DFT results

We ran DFT (PBE) on CdCoFeO24P6Sb2 (R3, #146) (remark: doubtful) and found that its energy of mixing ΔE_mix (reference states: CdFe2Sb2P6O24 and CdCo2Sb2P6O24, both in space group R-3) is 0.768 meV/atom.